We ran DD-r2SCAN on As on Si's site next to Sb on Si's site in diamond cubic Si (Fd-3m) (net spin 1 μB at charge +1 and 0 μB at charge 0) (remark: it has rearranged away from the named sites; the pair isn't bound at some charges; one vibration describes it poorly; such values missed their lab check) and found that its mean number of phonons emitted (Huang–Rhys factor) on relaxing in charge state +1 from the charge 0 geometry is 55, its ħΩ (charge +1, +1/0 configuration coordinate) is 13 meV and its ħΩ (charge 0, +1/0 configuration coordinate) is 12 meV.
When a V_Ge center in alpha-quartz germanium dioxide (net spin 0 μB at charge -2 and 1 μB at charge -3, in a metastable form at charge -2) is calculated with HISS (remark: a lower electronic state was found; one charge is never the lowest (negative U); an unsure charge correction; one vibration describes it poorly; such values missed their lab check), the mean number of phonons emitted (Huang–Rhys factor) on relaxing in charge state -2 from the charge -3 geometry is 100, the ħΩ (charge -2, -2/-3 configuration coordinate) is 54 meV and the ħΩ (charge -3, -2/-3 configuration coordinate) is 21 meV.
When a P_O center in beta-gallium oxide (C2/m) (on the O site with 4 Ga neighbours at a mean 2.01 Å, net spin 1 μB at charge +4 and 0 μB at charge +3) is calculated with r2SCAN meta-GGA (remark: it has rearranged away from the named sites; one charge is never the lowest (negative U); the same atoms are lower as another defect; an unsure charge correction; one vibration describes it poorly; such values missed their lab check), the mean number of phonons emitted (Huang–Rhys factor) on relaxing in charge state +4 from the charge +3 geometry is 38, the ħΩ (charge +4, +4/+3 configuration coordinate) is 25 meV, the mean number of phonons emitted (Huang–Rhys factor) on relaxing in charge state +3 from the charge +4 geometry is 61, the ħΩ (charge +3, +4/+3 configuration coordinate) is 26 meV and the FWHM at 0 K of the luminescence from electron capture by a centre of charge +4 is 0.40 eV.
We ran HSE06 hybrid DFT on S on O's site next to Sn on Si's site in α-quartz SiO2 (P3221) (net spin 0 μB at charge +2 and 1 μB at charge +1, in a metastable form at charge +2) (remark: it has rearranged away from the named sites; one charge is never the lowest (negative U); one vibration describes it poorly; from an extrapolated curve; such values missed their lab check) and found that its mean number of phonons emitted (Huang–Rhys factor) on relaxing in charge state +2 from the charge +1 geometry is 70.
When a B_i center in boron nitride (F-43m) (net spin 1 μB at charge +2 and 0 μB at charge +1) is calculated with HISS (remark: one charge is never the lowest (negative U); one vibration describes it poorly; such values missed their lab check), the mean number of phonons emitted (Huang–Rhys factor) on relaxing in charge state +2 from the charge +1 geometry is 13, the ħΩ (charge +2, +2/+1 configuration coordinate) is 92 meV, the mean number of phonons emitted (Huang–Rhys factor) on relaxing in charge state +1 from the charge +2 geometry is 32 and the ħΩ (charge +1, +2/+1 configuration coordinate) is 94 meV.
We ran r2SCAN meta-GGA on a Tc_Zr center in baddeleyite (zirconia) (net spin 2 μB at charge -3 and 1 μB at charge -4, in a metastable form at charge -3) (remark: one charge is never the lowest (negative U); one vibration describes it poorly; such values missed their lab check) and found that its mean number of phonons emitted (Huang–Rhys factor) on relaxing in charge state -3 from the charge -4 geometry is 47, its ħΩ (charge -3, -3/-4 configuration coordinate) is 25 meV and its ħΩ (charge -4, -3/-4 configuration coordinate) is 29 meV.
We ran HISS on Cu on La's site in hexagonal La2O3 (P-3m1) (net spin 1 μB at charge -1 and 0 μB at charge -2) (remark: it has rearranged away from the named sites; one vibration describes it poorly; such values missed their lab check) and found that its mean number of phonons emitted (Huang–Rhys factor) on relaxing in charge state -1 from the charge -2 geometry is 59, its ħΩ (charge -1, -1/-2 configuration coordinate) is 26 meV, its mean number of phonons emitted (Huang–Rhys factor) on relaxing in charge state -2 from the charge -1 geometry is 89, its ħΩ (charge -2, -1/-2 configuration coordinate) is 23 meV and its FWHM at 0 K of the luminescence from electron capture by a centre of charge -1 is 0.50 eV.
We ran HISS on the (B_Al + V_N) complex in w-aluminum nitride (net spin 1 μB at charge 0 and 0 μB at charge -1) (remark: a lower electronic state was found; one vibration describes it poorly; such values missed their lab check) and found that its mean number of phonons emitted (Huang–Rhys factor) on relaxing in charge state 0 from the charge -1 geometry is 25, its ħΩ (charge 0, 0/-1 configuration coordinate) is 71 meV, its mean number of phonons emitted (Huang–Rhys factor) on relaxing in charge state -1 from the charge 0 geometry is 28, its ħΩ (charge -1, 0/-1 configuration coordinate) is 52 meV and its spectral width of the emission at T = 0 K (h⁺ capture, initial q = -1) is 0.50 eV.